Relaxed structures from a DFT study of the reaction RuCl2(CO)3* → RuCl(CO)3* + Cl* on Ru/Si-terminated CsCl-type RuSi(110) precovered with 6.2 CH3 per nm²

They can include metastable forms and reference structures, such as a clean host or a free molecule. Learned potentials proposed many of the starting structures, and made any amorphous part.

A slab (C6H18Ru32Si32), relaxed in rev-vdW-DF2 with the first 32 atoms held:
88
Lattice="10.1525 0 0 -3.3842 9.5719 0 0 0 25" pbc="T T F"
Ru 0.846 1.196 6
Si 3.384 1.196 6
Ru 5.922 1.196 6
Si 8.46 1.196 6
Si 0 3.59 6
Ru 2.538 3.59 6
Si 5.076 3.59 6
Ru 7.614 3.59 6
Ru -0.846 5.982 6
Si 1.692 5.982 6
Ru 4.23 5.982 6
Si 6.768 5.982 6
Si -1.692 8.375 6
Ru 0.846 8.375 6
Si 3.384 8.375 6
Ru 5.922 8.375 6
Si 0 0 8.072
Ru 2.538 0 8.072
Si 5.076 0 8.072
Ru 7.614 0 8.072
Ru -0.846 2.393 8.072
Si 1.692 2.393 8.072
Ru 4.23 2.393 8.072
Si 6.768 2.393 8.072
Si -1.692 4.786 8.072
Ru 0.846 4.786 8.072
Si 3.384 4.786 8.072
Ru 5.922 4.786 8.072
Ru -2.538 7.179 8.072
Si 0 7.179 8.072
Ru 2.538 7.179 8.072
Si 5.076 7.179 8.072
Ru 0.848 1.208 10.003
Ru 5.899 8.345 10.028
Ru 5.878 1.201 10.076
Ru 2.568 3.584 10.129
Ru 7.573 3.597 10.121
Ru -0.819 5.958 10.093
Ru 4.21 5.984 10.114
Ru 0.869 8.335 10.112
Si 3.357 1.195 10.208
Si 8.469 1.167 10.154
Si 0.02 3.552 10.203
Si 5.075 3.58 10.245
Si 6.775 6.008 10.168
Si -1.71 8.42 10.181
Si 3.383 8.37 10.18
Si 1.679 5.946 10.256
Ru 2.489 0.046 12.134
Ru 9.34 2.256 12.084
Si 8.425 4.814 12.141
Ru -2.534 7.247 12.085
Ru 4.24 9.559 12.069
Ru 0.73 4.755 12.2
Si 3.405 4.774 12.165
Ru 5.939 4.896 12.211
Si -0.008 7.226 12.23
Si 5.1 7.272 12.207
Si 1.701 9.557 12.18
Ru 4.255 2.34 12.252
Ru 2.536 7.156 12.255
Si 6.768 2.521 12.465
Si 1.675 2.412 12.686
Si -3.32 9.556 12.888
H 8.838 2.284 14.131
C 7.711 2.246 14.156
H 0.855 4.449 14.25
C 1.347 3.426 14.339
C 4.321 2.066 14.433
C 5.97 5.229 14.383
C 2.55 7.127 14.445
H 7.469 1.279 14.623
H 6.911 5.689 14.715
H 5.143 5.874 14.709
H 3.471 1.464 14.782
H 5.235 1.567 14.779
H 7.422 3.064 14.833
H 2.825 6.131 14.819
H 1.555 7.384 14.829
H 3.274 7.859 14.829
C 6.707 9.369 14.802
H 4.27 3.063 14.887
H 2.277 3.611 14.89
H 5.857 4.252 14.865
H 0.635 2.871 14.967
H -2.944 8.434 15.095
H 5.665 9.315 15.153
H 0.444 0.628 15.319
